Calculations on an O atom (of a hydroxyl; neighbours Ga at 1.92 Å (which has 5 O), Ga at 2.06 Å (5 O); H at 0.979 Å; 0.98 Å from the defect) at interstitial H (charge -1; as a hydroxyl; nearest metals Ga at 2.4 Å, Ga at 2.6 Å, Zn at 2.9 Å, In at 2.9 Å and Zn at 3.0 Å) in amorphous InGaZnO4 with LAK on r²SCAN geometries (remark: such values missed their lab check; a learned potential made the glass; it may ionize in a larger cell; metals trap two of the electrons, and in HSE06 such forms are almost never as stable as charge +1; includes a lasting rearrangement of the glass) yield a nuclear quadrupole coupling constant C_Q of ¹⁷O of 7.04 MHz and a quadrupolar asymmetry of 0.81.

Calculations on an O atom (bonded to 2 In and 1 Ga; 3.27 Å from the defect) at an O vacancy (charge 0; the missing O was bonded to 2 In and 1 Ga; nearest metals Ga at 1.4 Å, In at 1.8 Å, In at 2.3 Å, Zn at 2.7 Å and Zn at 3.4 Å) in amorphous In-Ga-Zn oxide (In:Ga:Zn = 4:2:3) with HSE06 on r²SCAN geometries (remark: such values missed their lab check; a learned potential made the glass) yield a nuclear quadrupole coupling constant C_Q of ¹⁷O of 5.60 MHz.

Calculations on an O atom (bonded to 1 Ga and 2 Zn at 1.85 to 2.00 Å) in amorphous InGaZnO_x (In/Ga/Zn molar ratio 2/1/1) (melt-quench model no. 2, without defects) with LAK on r²SCAN geometries (remark: such values missed their lab check; a learned potential made the glass) yield a nuclear quadrupole coupling constant C_Q of ¹⁷O of 5.36 MHz.

Calculations on an O atom (bonded to 2 Ga and 1 Zn; 3.38 Å from the defect) at interstitial H (charge -1; as H on metal; nearest metals Zn at 1.7 Å, Zn at 1.9 Å, Ga at 2.4 Å, Ga at 3.2 Å and Zn at 3.3 Å) in amorphous gallium-zinc oxide (1:1 Ga:Zn) with r²SCAN (remark: such values missed their lab check; a learned potential made the glass; usually not the lowest form at this charge) yield a nuclear quadrupole coupling constant C_Q of ¹⁷O of 4.87 MHz and a quadrupolar asymmetry of 0.79.

With LAK on r²SCAN geometries, we obtain for an O atom (bonded to 2 In, 1 Ga and 1 Zn; 2.90 Å from the defect) at an O vacancy (charge +2; the missing O was bonded to 2 In, 1 Ga and 1 Zn; nearest metals Zn at 2.1 Å, In at 2.4 Å, Ga at 2.5 Å, In at 2.7 Å and Zn at 3.3 Å) in amorphous InGaZnO_x (In/Ga/Zn molar ratio 3/1/1) (remark: such values missed their lab check; a learned potential made the glass; includes a lasting rearrangement of the glass) a nuclear quadrupole coupling constant C_Q of ¹⁷O of 3.23 MHz.

Calculations on an O atom (bonded to 2 In and 1 Zn at 1.93 to 2.24 Å) in amorphous indium-zinc oxide (2:1 In:Zn) (melt-quench model no. 2, without defects) with HSE06 on r²SCAN geometries (remark: such values missed their lab check; a learned potential made the glass) yield a nuclear quadrupole coupling constant C_Q of ¹⁷O of 5.58 MHz.

With LAK on r²SCAN geometries, we obtain for an O atom (bonded to 2 In and 2 Zn at 2.04 to 2.15 Å) in amorphous InGaZnO_x (In/Ga/Zn molar ratio 3/1/2) (melt-quench model no. 6, without defects) (remark: such values missed their lab check; a learned potential made the glass) a nuclear quadrupole coupling constant C_Q of ¹⁷O of 2.60 MHz.

Calculations on an O atom (bonded to 2 Ga and 1 Zn; 3.53 Å from the defect) at interstitial H (charge +1; as a hydroxyl; nearest metals Ga at 2.5 Å, Zn at 2.6 Å, Zn at 2.6 Å, Zn at 2.7 Å and Zn at 2.7 Å) in amorphous In-Ga-Zn oxide (In:Ga:Zn = 1:3:2) with LAK on r²SCAN geometries (remark: such values missed their lab check; a learned potential made the glass) yield a nuclear quadrupole coupling constant C_Q of ¹⁷O of 4.52 MHz.

With LAK on r²SCAN geometries, we obtain for an O atom (bonded to 4 In at 2.09 to 2.63 Å) in amorphous InGaZnO_x (In/Ga/Zn molar ratio 2/1/2) (melt-quench model no. 3, without defects) (remark: such values missed their lab check; a learned potential made the glass) a nuclear quadrupole coupling constant C_Q of ¹⁷O of -1.89 MHz.

Calculations on an O atom (bonded to 2 In and 1 Ga; 3.88 Å from the defect) at interstitial H (charge -1; as a hydroxyl; nearest metals Ga at 2.3 Å, Ga at 2.4 Å, Ga at 2.5 Å, In at 2.5 Å and In at 2.8 Å) in amorphous In-Ga-Zn oxide (In:Ga:Zn = 2:3:1) with HSE06 on r²SCAN geometries (remark: such values missed their lab check; a learned potential made the glass; it may ionize in a larger cell; metals trap two of the electrons, and in HSE06 such forms are almost never as stable as charge +1) yield a nuclear quadrupole coupling constant C_Q of ¹⁷O of 5.20 MHz.

With LAK on r²SCAN geometries, we obtain for an O atom (bonded to 1 In, 1 Ga and 2 Zn; 3.20 Å from the defect) at interstitial H (charge -1; as H on metal; nearest metals Zn at 1.6 Å, Zn at 1.7 Å, Zn at 2.9 Å, Ga at 3.2 Å and In at 3.5 Å) in amorphous InGaZnO_x (In/Ga/Zn molar ratio 1/1/4) (remark: such values missed their lab check; a learned potential made the glass; usually not the lowest form at this charge; includes a lasting rearrangement of the glass) a nuclear quadrupole coupling constant C_Q of ¹⁷O of -2.10 MHz.